Computed values

MgLi2SiTe4 (space group I-42m), +2% uniaxial strain along [100]; r²SCAN; lattice constant c: 12.55 Å; density: 3.925 g/cm³; mean distance to the nearest neighbour: 2.620 Å; shortest distance from Li to its first shell of neighbours: 2.731 Å; longest distance from Li to its first shell of neighbours: 2.736 Å; mean transverse strain: -0.785 %
ScGaZnO4 (space group R3m), +1.5% biaxial strain in the (0001) plane, other dimensions held; MS-PBEl; energy relative to the unstrained cell: 5.446 meV/atom; mean in-plane stress, positive in tension: 5.397 GPa
cubic GaIrTiZn (space group F-43m); SCAN; calculated band gap: 0.50 eV
orthorhombic WErO4 (space group Cmmm); MACE-MPA-0 (machine-learned potential) (remark: without LO-TO splitting); top optical phonon: 764 cm-1